Calculated properties

r2SCAN gives NbCr4Mo2 (space group R-3m) a formation enthalpy of 0.2 eV per atom.
PBEsol+D3 predicts that Li2CdSiTe4 (space group I-42m) (-0.75% uniaxial strain along [001]) has a cell volume per atom of 29 Å^3/atom.
PBEsol gives V2Cr2Al5 (space group Immm) (ε_biax = +1% in the (001) plane) a magnetization M of 0.2 μB per atom.
PBEsol gives Ti3WRu3Co (space group P4mm) a magnetization M of 0.2 μB per atom.
PBEsol predicts that Zr5FeZn4 (space group P4/mmm) has a lowest ω_opt(Γ) (< 0 if imaginary) of 40.06 1/cm.
PBEsol gives KZn2F5 (space group Immm) a calculated band gap of 4.0 eV.
HSE06 predicts that CuNi2Se4 (space group C2/m) has a calculated band gap of 0.0 eV.
LDA predicts that Ba3TaSe6 (space group C2/m) has a formation enthalpy of -1.5 eV per atom.